Simulation summary

At the r2SCAN with semicore states level, an O atom (bonded to 1 In, 1 Ga and 1 Zn at 1.79 to 2.10 Å) in InGaZnO4 (amorphous, low density, 5.53 g/cm³) (undefected host, quenched structure no. 8) (remark: such values missed their lab check; a learned potential made the glass) shows a quadrupole coupling C_Q of ¹⁷O of 4.13 MHz.